First-principles data

## further B atom added to Rh(111) with an existing B coverage of 23.5 atoms nm⁻², 1.57 nm² cell
r²SCAN+rVV10//rev-vdW-DF2 results
remark: the same calculation in rev-vdW-DF2 missed its lab check on clean surfaces; the surface itself rearranges; the layer has a lower arrangement that the search missed; the search may have missed a lower arrangement of the layer; the slab's lower magnetic state isn't used; the clean surface's cell may differ in width
ΔE_ads relative to the clean surface (positive = weaker adsorption): -0.05 eV

## CH3 adsorbed on Ir(111) precovered with 2.5 Me-amd per nm², 1.61 nm² cell, Me-amd: N,N'-dimethylacetamidinate
optB88-vdW//rev-vdW-DF2 results
remark: the same calculation in rev-vdW-DF2 missed its lab check on clean surfaces; the clean surface's cell may differ in width
ΔE_ads relative to the clean surface (positive = weaker adsorption): -0.01 eV

## NH3 on the Ru(10-15) surface at a p-cymene precoverage of 0.6 molecules nm⁻², 1.69 nm² cell, cymene: p-cymene
r²SCAN+rVV10//rev-vdW-DF2 results
remark: the same calculation in rev-vdW-DF2 missed its lab check on clean surfaces; the search may have missed a lower arrangement of the layer; the clean surface's cell may differ in width
ΔE_ads relative to the clean surface (positive = weaker adsorption): 0.16 eV

## Si3H8/Si-covered δ-Ni2Si(100) (b < a < c, Ni-terminated, 13.4 Si/nm²), 1.05 nm² cell
rev-vdW-DF2 results
remark: this method missed its lab check on clean surfaces; an adsorbate has partly split; it may split as it lands; it binds differently on the clean surface
ΔE_ads relative to the clean surface (positive = weaker adsorption): 2.88 eV

## MoF5 on the Si-terminated tetragonal MoSi2(112) surface at an initial F coverage of 14.5 atoms/nm², 1.24 nm² cell
RPBE//rev-vdW-DF2 results
remark: the same calculation in rev-vdW-DF2 missed its lab check on clean surfaces; the surface itself rearranges; the layer rearranges into a lower form than its reference; an adsorbed state may be short-lived; it may split as it lands; the layer has a lower arrangement that the search missed; may include a further rebuilding of the surface; it binds differently on the clean surface
ΔE_ads relative to the clean surface (positive = weaker adsorption): 1.82 eV

## H* on Mo(321) precovered with 1.2 PhEt/nm², 1.67 nm² cell, PhEt: ethylbenzene
optB88-vdW//rev-vdW-DF2 results
remark: the same calculation in rev-vdW-DF2 missed its lab check on clean surfaces; the clean surface's cell may differ in width
ΔE_ads relative to the clean surface (positive = weaker adsorption): -0.02 eV

## Si2H6 adsorbed on Ni/Si-terminated NiSi(111) precovered with 1.9 dmap per nm², 1.54 nm² cell, dmap: 1-dimethylamino-2-propoxide
r²SCAN+rVV10//rev-vdW-DF2 results
remark: the same calculation in rev-vdW-DF2 missed its lab check on clean surfaces; an adsorbed state may be short-lived; the layer has a lower arrangement that the search missed; the clean surface's cell may differ in width
ΔE_ads relative to the clean surface (positive = weaker adsorption): 0.04 eV

## Ti(N(CH3)2)3Cp adsorbed on Si-terminated C54-TiSi2(111) precovered with 7.7 CH3 per nm², 1.82 nm² cell
RPBE//rev-vdW-DF2 results
remark: the same calculation in rev-vdW-DF2 missed its lab check on clean surfaces; it binds differently on the clean surface
ΔE_ads relative to the clean surface (positive = weaker adsorption): 0.12 eV